First-principles data

| Compound | Space group | Functional | Remark | top zone-centre optical mode [cm-1] |
|---|---|---|---|---|
| YRu2RhB2 | Cmmm | PET-OMat-S (machine-learned potential) | without LO-TO splitting | 608 |